{"formula": "densified amorphous SiO2", "case": "one N2 molecule, at one cell's bottleneck, in a ring of 8 Si and 8 O atoms, centred 1.66 Å from the nearest atom of the undisturbed glass, closest contact N to O 2.49 Å", "xc": "PBE0-D3(BJ) on r2SCAN+rVV10 geometries", "remark": "not checked against measurements; the glass is a bond-switching model", "activation energy of permeability (peak of the lowest-barrier path across the glass, gas-phase reference) [eV]": 1.81, "ETS − E_min for diffusion (TS: highest point of the easiest path through the glass, min: lowest-energy site) [eV]": 1.92}